Simulation summary

When trigonal Ga2Mo4O9 (space group No. 147) is calculated with the RPA on the spins' coupling (on r²SCAN+U's orbitals), the energy of antiparallel relative to parallel spins in the random phase approximation is -491 meV per magnetic atom.
When FeCN3H6S2 (space group C2/c) is calculated with the RPA on the spins' coupling (on r²SCAN+U's orbitals), the energy of antiparallel relative to parallel spins in the random phase approximation is -559 meV per magnetic atom.
We ran the RPA on the spins' coupling (on r²SCAN+U's orbitals) on orthorhombic CsFeO2 (space group No. 19) and found that its energy of antiparallel relative to parallel spins in the random phase approximation is -344 meV per magnetic atom and its J_RPA for the M–X–M superexchange path is -85.9 meV.
When tetragonal SrLaFeTcO6 (space group No. 123) is calculated with the RPA on the spins' coupling (on r²SCAN+U's orbitals), the energy of antiparallel relative to parallel spins in the random phase approximation is -292 meV per magnetic atom.
We ran the RPA on the spins' coupling (on r²SCAN+U's orbitals) on rhombohedral VPS3 (space group No. 148) and found that its energy of antiparallel relative to parallel spins in the random phase approximation is -181 meV per magnetic atom.
We ran the RPA on the spins' coupling (on r²SCAN+U's orbitals) on tetragonal Na2Li2Mn2P2S (space group No. 107) and found that its energy of antiparallel relative to parallel spins in the random phase approximation is -471 meV per magnetic atom.
We ran the RPA on the spins' coupling (on r²SCAN+U's orbitals) on Fe2OF4 (space group P21/c) and found that its energy of antiparallel relative to parallel spins in the random phase approximation is -140 meV per magnetic atom.
When RbFeO2 (space group P212121) is calculated with the RPA on the spins' coupling (on r²SCAN+U's orbitals), the energy of antiparallel relative to parallel spins in the random phase approximation is -328 meV per magnetic atom and the J_RPA for the M–X–M superexchange path is -81.9 meV.
We ran the RPA on the spins' coupling (on r²SCAN+U's orbitals) on tetragonal Mn4GeSe2 (space group No. 139) and found that its energy of antiparallel relative to parallel spins in the random phase approximation is -398 meV per magnetic atom.
When triclinic MoPO4 (space group No. 2) is calculated with the RPA on the spins' coupling (on r²SCAN+U's orbitals), the energy of antiparallel relative to parallel spins in the random phase approximation is -188 meV per magnetic atom.
When Li6Mn2ON2S (space group Pc) is calculated with the RPA on the spins' coupling (on r²SCAN+U's orbitals), the energy of antiparallel relative to parallel spins in the random phase approximation is -701 meV per magnetic atom.
We ran the RPA on the spins' coupling (on r²SCAN+U's orbitals) on triclinic Ni2Mo3Cl14 (space group No. 2) and found that its energy of antiparallel relative to parallel spins in the random phase approximation is -107 meV per magnetic atom.
When NaMn2NS (space group P4mm) is calculated with the RPA on the spins' coupling (on r²SCAN+U's orbitals), the energy of antiparallel relative to parallel spins in the random phase approximation is -415 meV per magnetic atom.
When orthorhombic Y2CuO4 (space group No. 64) is calculated with the RPA on the spins' coupling (on r²SCAN+U's orbitals), the energy of antiparallel relative to parallel spins in the random phase approximation is -172 meV per magnetic atom and the J_RPA for the M–X–M superexchange path is -43.0 meV.
We ran the RPA on the spins' coupling (on r²SCAN+U's orbitals) on monoclinic Fe2OCl4 (space group No. 12) and found that its energy of antiparallel relative to parallel spins in the random phase approximation is -232 meV per magnetic atom and its J_RPA for the M–X–M superexchange path is -232.1 meV.
We ran the RPA on the spins' coupling (on r²SCAN+U's orbitals) on Ni4Nb2O9 (space group Pbcn) and found that its energy of antiparallel relative to parallel spins in the random phase approximation is -16 meV per magnetic atom.
We ran the RPA on the spins' coupling (on r²SCAN+U's orbitals) on cubic CaCr3O4 (space group No. 223) and found that its energy of antiparallel relative to parallel spins in the random phase approximation is -354 meV per magnetic atom.
We ran the RPA on the spins' coupling (on r²SCAN+U's orbitals) on triclinic Cu3Mo2O9 (space group No. 2) and found that its energy of antiparallel relative to parallel spins in the random phase approximation is -7 meV per magnetic atom.
We ran the RPA on the spins' coupling (on r²SCAN+U's orbitals) on monoclinic VOF (space group No. 10) and found that its energy of antiparallel relative to parallel spins in the random phase approximation is -64 meV per magnetic atom.
When orthorhombic NaBiTc2O6 (space group No. 31) is calculated with the RPA on the spins' coupling (on r²SCAN+U's orbitals), the energy of antiparallel relative to parallel spins in the random phase approximation is -222 meV per magnetic atom and the J_RPA for the M–X–M superexchange path is -37.0 meV.
We ran the RPA on the spins' coupling (on r²SCAN+U's orbitals) on orthorhombic V2SiO4 (space group No. 62) and found that its energy of antiparallel relative to parallel spins in the random phase approximation is -64 meV per magnetic atom.